{"compound": "OH-terminated α-Al₂O₃(0001) with 15.3 bridging OH nm⁻²", "system": "band of the bend of OH bonded to two Al and Zn (the 2nd highest in wavenumber of 3 such; one mode per cell) at the reacting site after the step O-SiMe3* + ZnEt2 → O-ZnEt* + SiMe3Et (earlier: SiMe3(NMe2) binds at O-H and loses NMe2 as HNMe2), 1.4 nm² supercell", "method": "rev-vdW-DF2", "remark": "not checked against measurements; the product may have lower forms", "infrared intensity (per cell, field normal to the surface) [km/mol]": 31}
{"compound": "α-cristobalite SiO2(101) with 4.9 single silanols per nm²", "system": "band of the O-H stretch of hydrogen-bonded OH bonded to Si (one mode per cell) at the reacting site before the step O-MoOCl3* + H → O-MoOCl2* + HCl (earlier: MoOCl4 binds at O-H and loses Cl as HCl), 1.6 nm² cell", "method": "rev-vdW-DF2", "remark": "not checked against measurements", "infrared intensity (per cell, field normal to the surface) [km/mol]": 140}
{"compound": "hydroxyl-covered (0001) facet of hexagonal-phase La₂O₃ (10.0 OH/nm²)", "system": "band of the antisymmetric La-O stretch of O bonded to three La and Mo (mixed with the bend of OH bonded to three La; skeletal bend at Mo bonded to Cl and four O; one mode per cell) at the reacting site after the step O-H* + MoO2Cl2 → O-MoO2Cl* + HCl, 1.2 nm² supercell", "method": "rev-vdW-DF2", "remark": "not checked against measurements; one of several forms of this termination; the product may have lower forms; less sure, as it couples to atoms that were held", "infrared intensity (per cell, field normal to the surface) [km/mol]": 0.0}
{"compound": "otherwise H-covered Si(110)", "system": "band of the bend of SiH bonded to Ge and two Si (2 modes per cell) at the reacting site after the step Br* + H* → HBr(g) (at two bonded surface atoms (Ge-Br and Ge-H)), 1.3 nm² cell", "method": "rev-vdW-DF2", "remark": "not checked against measurements; the product may have lower forms", "infrared intensity (per cell, field normal to the surface) [km/mol]": 2.0}